formula & space group & theory & result \\
\hline
GaP3O9 & Cc & r2SCAN meta-GGA & theoretical bandgap energy 6.01 eV \\
3R-CuFeO$_2$ & - & r2SCAN+U & theoretical minimum direct band gap 1.04 eV \\
GaTeBr & Pnnm & DFT (PBE) & volume per atom 36.6 A^3/atom \\
PtSn$_2$S$_6$ & P-31m & r2SCAN+rVV10 & enthalpy of formation -0.52 eV/atom \\
NiGaAl & F-43m & the learned potential PET-OMATPES, at its own relaxed structure and not DFT's & mean atomic volume of the MLFF-optimized structure 14.78 A^3/atom; MLIP formation energy (MLIP-relaxed structures) -0.408 eV/atom; MLIP energy above competing phases (MLIP-relaxed structures) 62 meV atom⁻¹ \\
FeCoPt & Imm2 & r2SCAN meta-GGA & magnetic moment 1.80 μ_B/atom \\
YIr2Si2 & P4/nmm & r2SCAN meta-GGA & bulk modulus B$_0$ 194 GPa \\
LaMnCuGe$_2$ & I-4m2 & r2SCAN meta-GGA & largest atomic magnetic moment 3.72 μB; saturation magnetisation μ_0M_s 0.49 T; magnitude of the spin polarisation P at the Fermi energy 34 %; lowest energy among non-FM spin configurations, referenced to FM 71 meV per magnetic atom \\
Tl2CN2 & C2/m & HSE06 hybrid DFT & theoretical minimum direct band gap 2.91 eV \\
Ba$_4$La$_2$SiTe$_5$ & P-3m1 & r2SCAN+rVV10 & magnetic moment 0.00 μ_B/atom \\
Ba$_2$Ca$_2$Mn$_3$O$_9$ & P3 & r2SCAN meta-GGA & enthalpy of formation -2.65 eV/atom \\
LiCaSi$_2$ & Pnma & DFT (PBE) & magnetic moment 0.00 μ_B/atom \\